## thortveitite-type Lu2Si2O7, 3 GPa
vdW-DF-cx results
harmonic mean of the directional hole effective masses: 2.563 m_0

## SiP2O6F2 in P-3, +1.5% biaxial strain in the (0001) plane, other dimensions held
rev-vdW-DF2 results
remark: doubtful
harmonic mean of the directional hole effective masses: 2.770 m_0

## 2H-GaP, shear strain of +4.5% between the [1-100] and [0001] directions
r2SCAN meta-GGA results
harmonic mean of the directional hole effective masses: 0.288 m_0
strain energy per atom: 6.024 meV per atom
τ_shear: 2.106 GPa
measured: unstrained GaP (cubic, F-43m): hole mass 0.6 m_e

## C3S8 in P-1, #2
GAM results
harmonic mean of the directional hole effective masses: 2.085 m_0

## Ga2CdZnCu2S6 in P1, #1, -1.2% biaxial strain parallel to (001)
BEEF-vdW results
harmonic mean of the directional hole effective masses: 0.460 m_0

## SiNH6F in R3m, #160
PBEsol+D3 results
remark: doubtful
harmonic mean of the directional hole effective masses: 6.042 m_0

## CdAg2SiSe3Te in Cm, #8, 1.5 GPa
GGA-PBEsol results
remark: doubtful
harmonic mean of the directional hole effective masses: 0.161 m_0

## beta-tridymite SiO2 in P63/mmc, +1.5% shear strain between [11-20] and [0001]
r2SCAN meta-GGA results
remark: doubtful
harmonic mean of the directional hole effective masses: 1.471 m_0

## Ba2AsTaO6 in Fm-3m
DFT-LDA results
harmonic mean of the directional hole effective masses: 0.330 m_0
Voigt–Reuss–Hill shear modulus: 82.41 GPa
modulus of elasticity (Hill average): 211.9 GPa
Poisson's ratio from the Hill-averaged bulk and shear moduli: 0.286
vL (polycrystal): 6.024 km/s

## NaSrHgBi in F-43m, -3% biaxial strain in the (001) plane
GGA-PBEsol results
remark: doubtful: the gap is so narrow that the bands may be inverted
harmonic mean of the directional hole effective masses: 0.136 m_0

## KNa2YCl6 in R3
DFT-LDA results
remark: doubtful
harmonic mean of the directional hole effective masses: 5.157 m_0

## NbTaSc2O8 in P2, #3
r2SCAN meta-GGA results
remark: doubtful
harmonic mean of the directional hole effective masses: 2.534 m_0

## Zn5Cd2Se7 in R3m, #160
GGA-PBEsol results
harmonic mean of the directional hole effective masses: 0.231 m_0

## Al3InSbAs3 in P3m1, #156, +2% biaxial strain parallel to (0001)
GGA-PBEsol results
harmonic mean of the directional hole effective masses: 0.168 m_0
strain energy per atom: 8.216 meV per atom
half-trace of the in-plane stress tensor (compression negative): 2.505 GPa

## C4H12CuN2O4 in P2_1/c, #14, 1 GPa
HSE06+D3 results
remark: doubtful: two programs disagree under rVV10
harmonic mean of the directional hole effective masses: 4.225 m_0

## TeO2 in C2/c, #15, shear strain of +4.5% between the [100] and [010] directions
mBEEF results
harmonic mean of the directional hole effective masses: 1.129 m_0